Y3Cu2Ga9 in C2/m, Pb substituting for Ga (6-fold site), 1 in 18 / DFT-PBEsol / substitutional energy: 1.12 eV
Nb<sub>3</sub>Mn<sub>8</sub>In in P3m1, W replacing Nb (WNb) (next to 1 In, 12 Mn and 3 Nb), substitution level 1/9 / DFT-PBEsol / DOS near E<sub>F</sub> (about ±0.4 eV): 1.247 states/eV per atom
ZnAl(110) surface in P4/mmm, t<sub>film</sub> = 11.9 Å / DFT (LDA) / DOS near E<sub>F</sub> (about ±0.2 eV): 0.380 states/eV per atom
FeCoSi, (010) film, roughly 7 Å in thickness, outermost Co sites occupied by Zr / DFT-HSE06 / computed band gap E<sub>g</sub>: 0.00 eV